We ran r2SCAN on Hf3PdC (Cmcm) and found that its volumetric mass density is 12.78 g/cm³, its E_compound − E_competing phases is -2 meV/atom, its cohesive energy Ec is 6.92 eV/atom and its electronic density of states at the Fermi level N(EF) is 0.55 per eV per atom.

When Y4ZnN3 (P6_3/mmc, hexagonal) is calculated with r2SCAN, the volumetric mass density is 5.60 g/cm³, the E_compound − E_competing phases is 97 meV/atom, the cohesive energy Ec is 5.51 eV/atom and the electronic density of states at the Fermi level N(EF) is 0.28 per eV per atom.

When potassium ditungstate (P2_1/c, monoclinic) is calculated with r2SCAN, the volumetric mass density is 5.78 g/cm³, the E_compound − E_competing phases is -20 meV/atom and the cohesive energy Ec is 5.81 eV/atom.

We ran r²SCAN+rVV10 on Sr4Sb2O (I4mm) and found that its volumetric mass density is 4.78 g/cm³, its E_compound − E_competing phases is -77 meV/atom and its cohesive energy Ec is 4.15 eV/atom.